We ran r²SCAN-D4//PBE0-D3(BJ) on the gas-phase reaction Pt(CO)3(py) → Pt(CO)2(py) + CO (py: pyridine) (remark: not checked against measurements) and found that its bond-breaking enthalpy at 298 K is 81.3 kJ mol⁻¹.